{"formula": "HfZrO₄(101) (P-1) [baddeleyite (-101)] with a CaO(100) (Fm-3m) overlayer", "xc": "r2SCAN+rVV10 with HSE06 band edges", "band offset VBM(CaO) − VBM(HfZrO₄) [eV]": 0.314, "band offset CBM(CaO) − CBM(HfZrO₄) [eV]": 0.258}
{"formula": "LaGaO₃(100) (Pnma) with a Li₂S(110) (Fm-3m) overlayer", "xc": "r2SCAN+rVV10 with HSE06 band edges", "band offset VBM(Li₂S) − VBM(LaGaO₃) [eV]": 1.87, "band offset CBM(Li₂S) − CBM(LaGaO₃) [eV]": 0.691}
{"formula": "Cmcm CaSO4(010) on Ia-3 Sc2O3(100)", "xc": "r2SCAN+rVV10 with HSE06 band edges", "band offset VBM(CaSO₄) − VBM(Sc₂O₃) [eV]": -0.880, "band offset CBM(CaSO₄) − CBM(Sc₂O₃) [eV]": 1.65}
{"formula": "RbYS₂(0001) (R-3m) with a PbClF(001) (P4/nmm) overlayer", "xc": "r2SCAN+rVV10 with HSE06 band edges", "band offset VBM(PbClF) − VBM(RbYS₂) [eV]": -4.18, "band offset CBM(PbClF) − CBM(RbYS₂) [eV]": -3.11}